First-principles data

ωB97M-V//r2SCAN+rVV10 predicts that H₂ adsorbed on Ge(100)-(2×1) with one OH and one H per dimer, all OH on the same side of the row (coverage 0.78 per nm², intact) (remark: not checked against measurements) has an adsorption energy (negative if bound) of -0.11 eV.
DFT (PBEsol) gives Pca2₁ HfO₂ with Si on 3.12% and Ti on 3.12% of the cation sites (stress-free, one quasi-random Hf30SiTiO64 cell, uniform polarization reversal through the tetragonal structure) (remark: not checked against measurements; the tetragonal structure is distorted) a switching barrier of 49.8 meV per formula unit, an energy of the reversed state relative to the start, with the dopants left in place of 5.5 meV per formula unit and a spontaneous polarization (half the charge switched along c) of 50.1 μC/cm².
HSE06 hybrid DFT predicts that a Cd_Ge center in rutile GeO₂ (charge 0, spin 1, about D2h symmetry, nucleus: O with 3 Ge at 1.87 to 1.91 Å, 4.44 Å from the atom with the most spin, mean of 8 alike) has an isotropic ¹⁷O hyperfine coupling a of -1.08 MHz, an axial ¹⁷O hyperfine coupling b (A∥ = a + 2b) of -1.79 MHz, a quadrupole coupling eQVzz/h of ¹⁷O of 7.87 MHz, a field-gradient asymmetry η of 0.11, a net spin on the atom (in its Voronoi cell) of 0.018 electrons and a net p spin on the atom (in its PAW sphere) of 0.016 electrons.
PBEsol on HSE06 geometries predicts that Fᵢ-Mn_Ga in wurtzite GaN (charge -1, spin 2, about Cs symmetry, nucleus: F with 1 Mn at 1.82 Å and 2 Ga at 2.04 Å, part of the defect, 1.82 Å from the atom with the most spin) has a net spin on the atom (in its Voronoi cell) of 0.021 electrons.
HISS predicts that a regular Si-Si bond with added H and OH near the interface of SiO2 on Si(001) (model 3) (1.6 Å into the Si from interface 1) (remark: one site in one model; a metastable level in HSE06; a lower structure may be missing; its rebonding leaves an atom further out short of a bond; its depth differs with its charge; the same calculation in HSE06 missed its lab check) has a transition level above valence band of Si (+2/+1) of 0.46 eV.
rev-vdW-DF2 predicts that O(ads) on the (Co,Si)-terminated (100) face of CoSi (the most weakly bound atom of an adsorbed layer of 5.1 O atoms/nm² (4 per cell), with the others left on the surface, most stable site) has a height of O above the clean surface's top atoms of 0.92 Å, a distance from O to the nearest Si of 1.65 Å, a distance from O to the nearest Co of 1.89 Å, a distance from O to the nearest other O of the layer of 2.75 Å and a Bader charge of O of -1.26 e.
r2SCAN meta-GGA gives C at a vacancy of Cu near Cu on Al's site in Al₃Cu₂ (space group P3̄m1) (replacing one 2d Al atom) (remark: may depend on the cell's size) a relaxation volume (180-site supercell) of -4.9 Å³ and a distance from the defect atom to the nearest Al atom of 1.93 Å.
HISS gives V_In-F_O in bixbyite In₂O₃ (space group Ia3̄) (on the In site with 6 O neighbours at a mean 2.19 Å, net spin 1 μB at charge +1 and 0 μB at charge 0) (remark: one charge is never the lowest (negative U); the host also self-traps holes; such barriers missed their lab check, and real ones can be far lower) a classical capture barrier from the configuration-coordinate curves (hole capture at charge 0) of 0.11 eV and a Marcus capture barrier (hole capture at charge 0) of 0.09 eV.
r2SCAN ΔSCF on r2SCAN+rVV10 geometries gives a surface Zn atom (bonded to 3 O, and to N of the adsorbate; 0.1 Å above the adsorbate-free surface's top heavy atom; one of 2 alike) beside the adsorbed product of the step SiH(NMe2)3 → SiH(NMe2)2* + NMe2* on pristine wurtzite ZnO(101̄0) (coverage 0.75 per nm²) (remark: its lab check passed, but had no case like this; the product may have lower forms) a core-level Zn 2p3/2 binding-energy shift (relative to the substrate's own line) of -0.17 eV, an initial-state part of the Zn 2p3/2 shift (relative to the substrate's own line) of -0.12 eV and a final-state (screening) part of the Zn 2p3/2 shift (relative to the substrate's own line) of -0.05 eV.
r2SCAN on r2SCAN+rVV10 geometries predicts that intact adsorbed H2O on adsorbate-free W(110) (coverage 0.88 per nm²) has a work function with the adsorbate of 4.38 eV.
LAK on r2SCAN geometries predicts that 4H-SiC (P63mc) with a substitutional S concentration of 3.0×10²¹/cm³ (6.25% of Si lattice sites) (periodic array of neutral dopants, site beside 4 C (quasi-cubic), at the undoped r2SCAN lattice, site symmetry m, no spin-orbit coupling) (remark: not checked against measurements) has a computed mean energy of the impurity band in the gap (above the valence band edge) of 1.55 eV, a computed bottom of the impurity band in the gap (above the valence band edge) of 0.58 eV, a computed top of the impurity band in the gap (above the valence band edge) of 2.02 eV, a filling of the impurity band in the gap of 100 %, a share on S of the impurity band in the gap of 27 % and a share on S's neighbors of the impurity band in the gap of 44 %.
HSE06 hybrid DFT predicts that polar orthorhombic (Pca21) HfO₂ with S on 1.56% of the anion sites (stress-free, Hf32O63S cell, single domain, axis 1 the long one and 3 along the polarization as counted from fluorite) (remark: not checked against measurements) has an elastic constant C44 of 96 GPa, an elastic constant C55 of 91 GPa and an elastic constant C66 of 132 GPa.
r2SCAN-D4/SMD//B3LYP-D4 predicts that the Si(NHSiH₃)(NH₂)₂-NHSiH₃ + N(CH₃)₄⁺/OH⁻ reaction in water (Si–N cleavage, silicon nitride cluster model) (3 further explicit waters, etchant at 1 mol/L, its parts already together, associative path) (remark: this method missed its lab check; ωB97M-V's Si-N barriers are far below those from measured etch rates) has a Gibbs energy barrier at 25 °C (largest rise from the reactants or any minimum reached first) of 49.5 kJ/mol and a log10 of the Eyring rate per bond in s⁻¹ (25 °C, 1 mol/L of preassociated etchant) of 4.1.
r2SCAN with HSE06 band edges predicts that Ta on Zn's site in Zn4SeS3 (space group P-43m) (an ordered alloy) has a highest stable charge of 3 e and a lowest stable charge of -1 e.
ωB97X-D3(BJ) predicts that the gas-phase oxidative addition of CH₄ to RhCl₃ to form RhH(CH₃)Cl₃ (remark: a species has a lower, rearranged form; a species is a high-lying triplet, not what would really form) has a C-H distance (broken bond, in the product) of 2.90 Å, a C-H Mayer bond order (broken bond, in the product) of 0.00, a Rh-C distance (new bond in the product) of 2.02 Å, a Rh-C Mayer bond order (new bond in the product) of 0.98, a Rh-H distance (new bond in the product) of 1.54 Å and a Rh-H Mayer bond order (new bond in the product) of 0.84.
HSE06 (relaxed in HSE06) predicts that interstitial O in amorphous In-Ga-Zn oxide (In:Ga:Zn = 1:1:4) (at a site where it rests at charge 0 as a peroxide ion, with O bonded to Zn at 2.00 Å, In at 2.20 Å, and O bonded to Zn at 1.97 Å, Zn at 1.99 Å) (remark: a learned potential made the glass; not checked against measurements, and a related check on crystals missed; the RPA puts such levels lower in energy; one site in one model; includes a lasting rearrangement of the glass) has a transition level below conduction band (0/-2) of 0.97 eV.
HSE06 on r2SCAN geometries gives an O atom (bonded to 3 Ga at 1.84 to 1.92 Å) in a-InGaO (In:Ga = 1:2) (defect-free, quenched sample 5) (remark: such values missed their lab check; a learned potential made the glass) a quadrupole coupling C_Q of ¹⁷O of -3.67 MHz.
optB88-vdW//rev-vdW-DF2 gives NiCp(NO) adsorbed on Ni-terminated δ-Ni2Si(100) (axes b < a < c) precovered with 3.8 Cl per nm² (1.05 nm² cell) (remark: the same calculation in rev-vdW-DF2 missed its lab check on clean surfaces; the layer rearranges into a higher form than its reference, and a lower one may exist; an adsorbate's ring lies on the surface, and has nearly left its metal) an adsorption energy (negative if bound) of -2.58 eV and a change in adsorption energy from the clean surface (positive if weaker) of 0.29 eV.
rev-vdW-DF2 gives scission of Al(CH₃)₃I* into Al(CH₃)₂I* and CH₃* on Al-terminated ZrAl₃ (110) in the D0₂₃ (ZrAl3-type) structure (remark: this method puts whole depositions too far uphill; an adsorbate has partly split) a reaction energy (each species adsorbed separately) of -0.43 eV.
PBE0-D3(BJ)/SMD//B3LYP-D4 with 12 explicit outer waters gives the dissociation of aqueous [Sc(C₂H₅NO₂)(OH)(H₂O)₄]²⁺ into [Sc(C₂H₄NO₂)(OH)(H₂O)₄]⁺ and H⁺ (ligand, in any protonation state: glycinate) (remark: the same calculation in ωB97M-V/SMD missed its lab check; the method's mean absolute error on like measurements is 2.2 log units) a pKa at 25 °C of 3.5.
PBE0-D3(BJ)/SMD//B3LYP-D4 gives the reaction of HF with AlCl₂(H₂O)–AsH₂ (model compound for AlAs) that cleaves the Al–As linkage in aqueous solution (3 further explicit waters, etchant at 1 mol/L, direct path with no adduct) (remark: this method missed its lab check; includes the metal's uptake of water; the metal may hold too few waters) a Gibbs energy of the reactant complex relative to the separated reactants (25 °C) of -8.0 kJ/mol, a Gibbs energy of the first transition state relative to the separated reactants (H transfer, 25 °C) of 21.2 kJ/mol, a Gibbs energy of the intermediate relative to the separated reactants (with the bond whole and no new group other than water on the metal, 25 °C) of -51.5 kJ/mol, a Gibbs energy of the second transition state relative to the separated reactants (Al-F forms, Al-As breaks and 2 H transfers, 25 °C) of 7.3 kJ/mol and a Gibbs energy of the product complex relative to the separated reactants (25 °C) of -103.2 kJ/mol.
RPBE//r2SCAN+rVV10 gives alpha-Al₂O₃ (0001) bearing 15.3 bridging OH per nm², with 10.2 OH per nm² replaced by Br (1.37 nm² cell) (remark: a rebuilt layer, which a real surface needn't reach) a shift of the vacuum level from the unmodified surface (against the potential deep in the slab) of 2.93 eV.
r2SCAN+rVV10 predicts that the band of the symmetric N-H stretch of weakly hydrogen-bonded NH2 bonded to Hf and Si (one mode per cell) at the reacting site before the step N-H* + N-HfCl3* → (N)2HfCl2* + HCl (earlier: HfCl4 binds at N-H and loses Cl as HCl) on (0001) face of beta-Si₃N₄ carrying 6.0 NH₂ sites and 6.0 NH sites per nm² (1.5 nm² cell) (remark: such values missed their lab check in r2SCAN+rVV10; rough for a hydrogen-bonded group) has an anharmonic wavenumber (Morse estimate) of 3295 cm-1.
a collision-limit estimate on r2SCAN-D4//PBE0-D3(BJ) predicts that the gas-phase reaction Mo(PF3)3 → Mo(PF3)2 + PF3 (remark: not checked against measurements; a ground state's spin is unsure) has a log10 of an upper bound on the high-pressure rate constant in s⁻¹ (400 °C) of -0.2.